formula  system  theory  remark  defect density required to reduce the lattice thermal conductivity by 10% at 300 K [per cm³]  defect density required to reduce the lattice thermal conductivity by 50% at 300 K [per cm³]
diamond (C)  Cd_{C}, q = -2, without phonon-carrier scattering  PBEsol (partly with r2SCAN force constants) + T-matrix and Boltzmann transport  the same calculation in r2SCAN missed its lab check on dopants that give free carriers; from a small supercell, whose images affect the defect strongly  1.2e+18  1.8e+19